First-principles data

La₂Mn₂Si₂N (C2/m, monoclinic), (001)-oriented surface / DFT (r2SCAN) / workfunction: 3.02 eV
Sr₇Pb₃N₂ (Pmna, orthorhombic), (021)-oriented surface / DFT (r2SCAN) / workfunction: 2.55 eV
BaBiO3 (Pm-3m), (100) surface / DFT (PBEsol) / workfunction: 4.67 eV
InTa2Se4 (Imm2), (010) surface / r2SCAN+rVV10 / workfunction: 4.12 eV